According to r²SCAN+rVV10, the etch step (*Si)3SiBr + Br2(g) → (*Si)2SiBr2 + *SiBr (Br2 breaking the Si-Si back bond) on (111)-oriented silicon in which every top surface atom carries one H atom (1.15 nm² slab model) (remark: its k-points omit Γ, so the gap may be too wide) has a calculated gap of the thin slab with its surface states (before the step) of 1.43 eV.
At the HSE06-D3(BJ)//r²SCAN+rVV10 level, the etch step (*N)2SiF2 + HF(g) → (*N)SiF3 + *NH (HF breaking the Si-N back bond, with a neighbouring group of the surface as the proton's relay; once the site has reacted with 1 HF) on amorphous Si₃N₄ slab bearing 4.3 NH₂ and 4.3 NH per square nanometer of surface (fourfold-coordinated Si, initially 1.59/1.61 Å from its F neighbors and 1.73/1.75 Å from its N neighbors, 1.73 Å bond dissociates, 1.16 nm² simulation cell) (remark: its edge-sharing tetrahedra may be unusually reactive; one patch of a glass that a learned potential made; one site of one small amorphous model; the product has a lower form; the surface is metastable, as it has a lower form) shows a calculated gap of the thin slab with its surface states (with the products adsorbed) of 4.72 eV.
According to HSE06-D3(BJ)//r²SCAN+rVV10, the etch step (*O)Si(OH)3 + H2O(g) → *OH + Si(OH)4(g) (H2O breaking the last Si-O back bond, with a neighbouring group of the surface as the proton's relay; once the site has reacted with 2 H2O) on SiO₂(101) surface in the α-cristobalite phase with a silanol number of 4.9 OH/nm² (single silanols) (1.63 nm² slab model) has a calculated gap of the thin slab with its surface states (before the step) of 7.71 eV, a highest occupied level of the slab (before the step, relative to vacuum) of -9.18 eV, a lowest unoccupied level of the slab (before the step, relative to vacuum) of -1.47 eV, a calculated gap of the thin slab with its surface states (at the transition state) of 6.78 eV, a calculated gap of the thin slab with its surface states (after the step, with any gaseous product gone) of 7.47 eV and a highest occupied level of the slab (after the step, with any gaseous product gone, relative to vacuum) of -8.73 eV.
According to HSE06-D3(BJ)//r²SCAN+rVV10, the reaction SiH2Cl2(g) + H* → SiH2Cl* + HCl(g) (exchange with a surface group; the two bonds swap partners) at a surface C atom on H-covered 4H-SiC(000-1) (0.98 nm² cell) (remark: its k-points omit Γ, so the gap may be too wide) has a calculated gap of the thin slab with its surface states (before the step) of 3.81 eV, a highest occupied level of the slab (before the step, relative to vacuum) of -4.56 eV, a lowest unoccupied level of the slab (before the step, relative to vacuum) of -0.75 eV, a calculated gap of the thin slab with its surface states (at the transition state) of 3.79 eV, a calculated gap of the thin slab with its surface states (after the step, with any gaseous product gone) of 3.81 eV and a highest occupied level of the slab (after the step, with any gaseous product gone, relative to vacuum) of -5.24 eV.